Computed values

We ran r²SCAN+rVV10 on a surface Ir atom (bonded to 9 Ir, and to W of the adsorbate; 0.3 Å above the adsorbate-free surface's top heavy atom) beside the adsorbed product of the step WF6 → WF5* + F* on bare Ir(111) (coverage 0.98 per nm²) (remark: the product may have lower forms) and found that its shortest Ir-Ir bond distance is 2.71 Å, its longest Ir–Ir bond is 2.90 Å and its Ir(surface)-W(adsorbate) bond distance is 2.39 Å.